First-principles data

r2SCAN gives KSr2P (R-3m) a volume of 50.2 Å³/atom.

r2SCAN predicts that RuAsTe (P21/c) has a net moment of 0.00 μB/atom.

HSE06 predicts that B5C2 (C2/c) has a calculated least direct gap of 3.99 eV.

r2SCAN predicts that Ti2Ni2Sn (P42/mnm) has a shear modulus of 80 GPa and a Young's modulus of 205 GPa.

HSE06 gives CaPtTe2Cl2 (P-3m1) a calculated least direct gap of 1.45 eV.

r2SCAN+U gives Na2V3O7 (P-31c) (remark: the magnetic order is undecided) a net moment of 0.25 μB/atom.

r2SCAN+rVV10 gives YInTeSe (R3m) (temperature: 300) a lattice thermal conductivity along c at 300 K by the Boltzmann equation in r2SCAN of 0.80 W/(m K).

r2SCAN+rVV10 predicts that Rb7Th2PSe10 (Cm) has an energy of formation of -1.46 eV/atom.

HSE06 predicts that CAsOF7 (P2_1/c) has a calculated band gap of 7.40 eV.

r2SCAN predicts that the (112) surface of ZnSnN2 (P-4m2) has a surface energy of 1.69 J/m2.

r2SCAN gives Tl4PbBi3 (P3m1) a calculated band gap of 0.00 eV.

r2SCAN predicts that the (100) surface plane of BiTaO4 (C2/c) has a surface energy of 0.76 J/m2.

r2SCAN+rVV10 gives Mg2ZnAs2 (I4_1/acd) a volume of 22.2 Å³/atom.

r2SCAN+rVV10 gives NaLi2Al3(N3)3N3 (Pmn2_1) a shear modulus of 37.7 GPa and a Young's modulus of 95.3 GPa.

HSE06 predicts that Pb7Mn2Si6O21 (P-1) has a calculated least direct gap of 3.75 eV.

r2SCAN gives the (120) surface plane of Cu4AlS5 (I-4) a work function of 5.92 eV.

r2SCAN predicts that HgZnGeS4 (I-4) has a density of 4.94 g/cm³, an energy above competing phases of 12 meV/atom and a cohesive energy of 3.03 eV/atom.

r2SCAN+rVV10 gives the (210) surface plane of Ga4GeSe4 (I-4) a surface energy of 0.69 J/m2.

r2SCAN predicts that alpha-LiAlO2 has a calculated band gap of 7.50 eV.

r2SCAN+rVV10 gives MgGa2SiAs4 (P222_1) a bulk modulus of 70 GPa.

PBEsol gives Ti2CuAl5 (Pmmm) a volume of 14.8 Å³/atom.

strained cells' levels (r2SCAN, without spin-orbit coupling) predicts that SnGeTe2 (Cm) (temperature: 900, bands: hse06, carriers: holes, doping: 19) has a holes' deformation potential of 3.0 eV.

vdW-DF3-opt2 predicts that Nb4C3Cl2 (P-3m1) has a volume of 13.9 Å³/atom.

isotropic Eliashberg theory in r2SCAN gives Sc3Rh4Al (R-3m) a superconducting temperature by isotropic Eliashberg theory in r2SCAN, with any correction for spin-orbit coupling of 0.0 K.

r2SCAN+rVV10 gives the (111) surface plane of Ca2Ta2O6F (Fd-3m) (remark: perhaps lowered by a distortion) a surface energy of 1.01 J/m2.

r2SCAN predicts that TmTh2Pt2AgSn3 (P3m1) (temperature: 300, carriers: holes, doping: 19) has a mobility of holes at 300 K by AMSET along the second-best axis of 601 cm²/(V s), a share of polar phonons in the pure crystal's scattering of holes at 300 K of 76 %, a rate at which polar phonons scatter holes in the pure crystal at 300 K of 7.0 per ps, a mobility with 10¹⁹ holes per cm³ at 300 K by AMSET of 312 cm²/(V s), a conductivity with 10¹⁹ holes per cm³ at 300 K by AMSET of 500 S/cm and a peak power factor with holes at 300 K by AMSET along the best axis of 78.6 μW/(cm K²).

r2SCAN with the gap of HSE06, with independent particles predicts that BaFe2Se3 (Pmc21) (gap: HSE06, wavelength: 193, period: 100, width: 30, height: 150) has a film's refractive index n at 193 nm of 2.21 and a film's extinction coefficient k at 193 nm of 1.43.

r2SCAN gives PbTe2 (Pa-3) (temperature: 300) a lattice thermal conductivity in its best direction at 300 K by the Boltzmann equation in r2SCAN of 0.41 W/(m K), a mean lattice thermal conductivity with one isotope of each element at 300 K by the Boltzmann equation in r2SCAN of 0.41 W/(m K), a share of the heat-carrying phonons' scattering that is by four-phonon collisions at 300 K by the Boltzmann equation in r2SCAN of 17.7 %, a free path beyond which half of the heat is carried at 300 K by the Boltzmann equation in r2SCAN of 2.3 nm, a lattice thermal conductivity along a at 300 K by the Boltzmann equation in r2SCAN of 0.41 W/(m K) and a lattice thermal conductivity along b at 300 K by the Boltzmann equation in r2SCAN of 0.41 W/(m K).

r2SCAN predicts that Dy3Cu3Sb4 (I-43d) has a share of the positive part of the expansion at 300 K that modes with a negative Grüneisen parameter cancel, by r2SCAN of 0.00 % and a mean linear thermal expansion at 300 K in the full quasi-harmonic approximation by r2SCAN of 15.1 10⁻⁶/K.

r2SCAN predicts that TmGaAl (P-6m2) (remark: 4f moments left out) has a net moment of 0.00 μB/atom.

r2SCAN+rVV10 predicts that the (401) surface plane of LiGe2Br5 (C2/m) has a surface energy of 0.16 J/m2.

r2SCAN predicts that BiAlCl6 (R3) has a net moment of 0.00 μB/atom.